Within DFT-PBEsol, a neutral Mg-on-Ga antisite in SrMgGaGe2 [I-4m2] (25-atom cell) is found to have a density of states N(E) averaged over approximately EF ± 0.4 eV of 0.360 states/eV per atom.

Within DFT-r2SCAN, a (001)-oriented slab of intermetallic Co₅Ni₂ (~11 Å thick ({210} of the parent cubic lattice), outermost Co replaced by Cu) is found to have a vacuum work function of 4.42 eV.

The (001) surface plane of potassium gallium selenide (KGaSe₂) [C2/c] (5.4 Å slab) was studied in HISS, where its calculated direct band gap equals 3.869 eV.

Within DFT-PBEsol, scandium tin oxide (Sc₆Sn₂O) [P3̄m1] is found to have an E_f of -1.15 eV per atom.

intermetallic TaTi₃Mo₂Pt₂ [I4mm] was studied in DFT-r2SCAN, where its density of states N(E) averaged over approximately EF ± 0.4 eV equals 0.626 states/eV per atom and its mixing energy relative to Ti₂MoPt and Ta₂MoPt in the P4/mmm structure equals -18.24 meV/atom.

Within evGW0@r2SCAN, calcium magnesium germanide (CaMgGe) [Pnma] is found to have a calculated direct band gap of 0.500 eV.

Within DFT-HSE06, CaF2-type nickel disilicide is found to have a density of states N(E) averaged over approximately EF ± 0.4 eV of 0.249 states/eV per atom.

Within DFT-r2SCAN, a neutral zinc-on-palladium antisite defect (Zn(Pd)) in intermetallic MgLaPd₂Zn [I4̄m2] (calculated in a cell of 25 atoms) is found to have a mean outward relaxation of the nearest neighbours around the defect of -0.027 angstrom and a maximum host-atom displacement of 0.086 angstrom.